First-principles data

At the r²SCAN+rVV10 level, Sb substituting for S (site 1 of 4) in 6R-TaS2 in R3m (1 in 16) (remark: doubtful: the cells may differ in a second way, such as a distortion that only some of them made, so their differences needn't come from the stated change) shows a substitution energy of 2.34 eV.

At the HSEsol level, the Pt2Ni8Ga (001) surface in C2/m, No. 12 (thickness t = 10.9 Å) (remark: doubtful: it includes the strain energy of another functional's geometry) shows a specific surface energy of 2.08 J/m^2.

At the HSE06 level, rhodium on the titanium site in C11b Ti2Pd (substitution level 1/18) shows a substitution energy of -0.26 eV.

At the PBEsol level, strontium on the lanthanum site in La6NbO12 in R-3, No. 148 (substitution level 1/12) shows a substitution energy of 3.87 eV.

According to r²SCAN+SOC, a neutral missing scandium atom in YScTe in P4/nmm, No. 129 (periodic cell with 24 atoms) has an electronic density of states near the Fermi level (within about 0.4 eV) of 0.746 states/eV per atom.

According to PBEsol, the ordered Hg0.2Zn0.8S0.2Te0.8 (11-20) surface in R3m, No. 160 (thickness t = 8.5 Å) has a calculated band gap of 1.45 eV.

At the r2SCAN level, BaCuCrTe3 in P2_1/m, No. 11 shows a mean atomic volume of 28.9 A^3/atom.

At the SOGGA level, gallium on the gold site (11-fold site) in CoAu2In2 in P3m1, No. 156 (substitution level 1/12) (remark: doubtful) shows a spin polarization P close to the Fermi level of -49.38 % and a M_tot per cell of 6.469 μB.